Calculated properties

SiH2Cl2(ads) → SiHCl2(ads) + H(ads) on the Rh(111) surface by harmonic transition-state theory on rev-vdW-DF2 (remark: this method missed its lab check on barriers; it probably has a faster way to split; no saddle was found on the path; a reactant or product has no intact minimum) → log10 kb (s⁻¹ per site, unit coverages) at 300 °C -3.3
decomposition of surface-bound MoCl2 to surface-bound MoCl and Cl on Mo(110) with 5.3 coadsorbed C atoms per nm², lateral cell area: 1.12 nm² by harmonic transition-state theory on rev-vdW-DF2 (remark: this method missed its lab check on clean surfaces' barriers; the surface itself rearranges; the layer rearranges into a higher form than its reference, and a lower one may exist; the layer has a lower arrangement that the search missed) → log10 kb (s⁻¹ per site, unit coverages) at 300 °C 4.2
the reaction WO(C2H5)Cl3* → WO(C2H4)Cl3* + H* on W(110) by harmonic transition-state theory on RPBE//rev-vdW-DF2 (remark: a bond is so stretched that an adsorbate may be little more than its pieces) → log10 kb (s⁻¹ per site, unit coverages) at 300 °C -0.4
dissociation of adsorbed SiCl4 into adsorbed SiCl3 and Cl on the Si-terminated (111) surface of C54-phase TiSi2 with 8.8 preadsorbed Si atoms per nm², lateral cell area: 1.36 nm² by harmonic transition-state theory on RPBE//rev-vdW-DF2 (remark: DFT didn't follow the whole path) → log10 kb (s⁻¹ per site, unit coverages) at 300 °C -0.8, log10 of the reactive uptake coefficient per gas-surface collision at T = 300 °C -14.8